Calculations on a surface Hf atom (bonded to 6 O, and to 2 O of the adsorbate; 3.1 Å below the adsorbate-free surface's top heavy atom) beside reacted CF3COOH (split into C2F3O2 (on Hf) and H (on O)) on amorphous HfO<sub>2</sub> with 6.7 OH groups/nm² (coverage 0.84 per nm²) with r2SCAN ΔSCF on r2SCAN+rVV10 geometries (remark: its lab check passed, but had no case like this; one small patch, and a learned potential made the glass; its calibration, in a metal, may not carry over; other products may be lower; less sure for a transition metal in a compound) yield a Hf 4f7/2 BE (vs. E<sub>vac</sub> of the adsorbate-free surface, one-point calibration to experiment) of 21.01 eV.